CuAu-ordered GaAlAs2 (P-4m2) | PBE (remark: doubtful) | static permittivity 14.2
CSiO4 (R-3m, #166) | HSE06@PBE | theoretical smallest direct gap 7.436 eV
In4AlP3As2 (R3m), -2.4% biaxial strain in the (0001) plane | PBE | strain normal to the (0001) plane 1.342 %
Hf4Si3Ge (P2/m) | rev-vdW-DF2 (remark: doubtful) | theoretical band gap 0.00 eV
InGaSSe (R3m, #160), (0001) plane strained biaxially by +1.6%, remaining dimensions unchanged | HSE06@PBE | theoretical band gap 0.98 eV
Co3Au3Sn2 (P-6m2, #187), (0001)-plane biaxial strain: +3% | LDA | net moment 0.33 μB/atom
LuTaN2F2 (P-4m2) | PBE0@PBE | theoretical smallest direct gap 4.563 eV
γ-AgI | GW (G0W0@PBE) | theoretical band gap 2.36 eV; vs measured: band gap = 2.8 eV (zincblende)